At the r2SCAN+rVV10 with HSE06 band edges level, P63/mmc WS2(0001) on Imma Ca3GeO(011) shows a valence band offset ΔE_v (positive if lower in Ca3GeO) of -1.08 eV and a conduction band offset ΔE_c (positive if lower in Ca3GeO) of -0.183 eV.
At the r2SCAN+rVV10 with HSE06 band edges level, Pcca BiGaO3(001) on C2/m As2Te3(001) shows a valence band offset ΔE_v (positive if lower in As2Te3) of -2.21 eV and a conduction band offset ΔE_c (positive if lower in As2Te3) of 0.0678 eV.
According to r2SCAN+rVV10 with HSE06 band edges, the Ba3In2O6(001)/AlInP2(100) [zincblende (110)] interface has a valence band offset ΔE_v (positive if lower in AlInP2) of -0.872 eV and a conduction band offset ΔE_c (positive if lower in AlInP2) of -0.943 eV.
At the r2SCAN+rVV10 with HSE06 band edges level, the TaVO5(101)/SnO2(101) interface, coincidence cell 2 shows a valence band offset ΔE_v (positive if lower in SnO2) of -0.195 eV and a conduction band offset ΔE_c (positive if lower in SnO2) of 0.449 eV.
At the r2SCAN+rVV10 with HSE06 band edges level, I41/amd TiO2(112) on Fm-3m SrTe(100) shows a valence band offset ΔE_v (positive if lower in SrTe) of -3.06 eV and a conduction band offset ΔE_c (positive if lower in SrTe) of -1.67 eV.
According to r2SCAN+rVV10 with HSE06 band edges, the CdZnTe2(100) [zincblende (110)]/Sr3V2O8(01-12) interface has a valence band offset ΔE_v (positive if lower in Sr3V2O8) of 2.79 eV and a conduction band offset ΔE_c (positive if lower in Sr3V2O8) of -0.913 eV.
At the r2SCAN+rVV10 with HSE06 band edges level, the AgCu2PS4(010)/monoclinic HfO2(111) interface shows a valence band offset ΔE_v (positive if lower in HfO2) of 2.36 eV and a conduction band offset ΔE_c (positive if lower in HfO2) of -0.816 eV.
At the r2SCAN+rVV10 with HSE06 band edges level, the perovskite CaSnO3(001)/CuInSe2(110) interface shows a valence band offset ΔE_v (positive if lower in CuInSe2) of -2.82 eV and a conduction band offset ΔE_c (positive if lower in CuInSe2) of 0.651 eV.